DFT results

α-cristobalite SiO2(101) surface with a single-silanol density of 4.9 nm⁻², reaction O-Sb(OEt)2* + H → O-Sb(OEt)(OCHMe)* + H2 (hydrogen abstraction by a radical; following O-H* + Sb(OEt)3 → O-Sb(OEt)2* + EtOH; the grafted Sb is bonded to one O of the surface), 1.63 nm² simulation cell / transition-state theory on ωB97M-V//r2SCAN+rVV10 (remark: not checked against measurements) / log10 of the gas-surface reaction rate in s⁻¹ per free site at a reactant gas pressure of 1 Torr and 100 °C 2.9 / log10 of the gas-surface reaction rate in s⁻¹ per free site at a reactant gas pressure of 1 Torr and 200 °C 3.4 / log10 of the gas-surface reaction rate in s⁻¹ per free site at a reactant gas pressure of 1 Torr and 300 °C 3.8 / log10 of the gas-surface reaction rate in s⁻¹ per free site at a reactant gas pressure of 1 Torr and 400 °C 4.1